Computed values

Q: What does r²SCAN give for Hf2GaAl3 in R-3m?
A: The abs. cross section per particle volume (small sphere in water, 400–700 nm) is 10 μm²/μm³ and the abs. cross section per particle volume (small sphere in water, 700–1350 nm) is 3.3 μm²/μm³.

Q: What does r²SCAN give for tetragonal Zr₂TeSe in #99?
A: The abs. cross section per particle volume (small sphere in water, 400–700 nm) is 18 μm²/μm³ and the abs. cross section per particle volume (small sphere in water, 700–1350 nm) is 5.8 μm²/μm³.

Task: estimate the r²SCAN result for tetragonal LaNiPdGa₂ in #129.
Answer: abs. cross section per particle volume (small sphere in water, 400–700 nm) 22 μm²/μm³ and abs. cross section per particle volume (small sphere in water, 700–1350 nm) 5.9 μm²/μm³

Q: What does r²SCAN give for tetragonal Pd₃Cu in #139?
A: The abs. cross section per particle volume (small sphere in water, 400–700 nm) is 17 μm²/μm³ and the abs. cross section per particle volume (small sphere in water, 700–1350 nm) is 3.3 μm²/μm³.

Task: estimate the r²SCAN result for tetragonal SrAl₂ in #129.
Answer: abs. cross section per particle volume (small sphere in water, 400–700 nm) 13 μm²/μm³ and abs. cross section per particle volume (small sphere in water, 700–1350 nm) 3.5 μm²/μm³

Q: What does r²SCAN give for orthorhombic CoP in #36?
A: The abs. cross section per particle volume (small sphere in water, 400–700 nm) is 10 μm²/μm³ and the abs. cross section per particle volume (small sphere in water, 700–1350 nm) is 3.4 μm²/μm³.

Q: What does r²SCAN give for Nb2Ru3In2 in R-3m?
A: The abs. cross section per particle volume (small sphere in water, 400–700 nm) is 8.0 μm²/μm³ and the abs. cross section per particle volume (small sphere in water, 700–1350 nm) is 4.3 μm²/μm³.

Task: estimate the r²SCAN result for tetragonal MgTa₂Ni₉ in #123.
Answer: abs. cross section per particle volume (small sphere in water, 400–700 nm) 8.8 μm²/μm³ and abs. cross section per particle volume (small sphere in water, 700–1350 nm) 2.1 μm²/μm³